Computed values

V$_2$Mg$_3$O$_8$ in Cmce, #64, Ge-for-Mg substitution ($\mathrm{Ge_{Mg}}$) (site 1 of 2), 1 in 6
functional: HSE06 hybrid DFT
remark: doubtful: it includes the strain energy of another functional's geometry
ΔE$_{sub}$: 4.95 eV